First-principles data

DFT (PBEsol) predicts that RhIn2 [Fm-3m, no. 225] has a mean atomic volume of 20.7 Å³ per atom.

hybrid DFT (HSE06) gives Zn2Cd2S2SeTe [C2, no. 5] (superlattice period 1 + 1) a mean atomic volume of 25.5 Å³ per atom.

hybrid DFT (HSE06) predicts that Nb2Pd3Pt3 [Pmmn] (2 + 2 superlattice) has a mean atomic volume of 15.3 Å³ per atom.

DFT (PBEsol) gives WNi3 [P4/mmm, no. 123] a mean atomic volume of 11.7 Å³ per atom.

r2SCAN+D3(BJ) gives ZrTiSeTe3 [Pm, no. 6] a mean atomic volume of 27.7 Å³ per atom.

hybrid DFT (HSE06) predicts that NbMo2 [P-3m1, no. 164] has a mean atomic volume of 16.1 Å³ per atom.

DFT (PBEsol) predicts that Li3AgH4Se2S2 [P2, no. 3] (superlattice period 2 + 2) has a mean atomic volume of 16.7 Å³ per atom.

hybrid DFT (HSE06) gives CaNiPdGeSi [P4/nmm, no. 129] (superlattice period 1 + 1) a mean atomic volume of 16.6 Å³ per atom.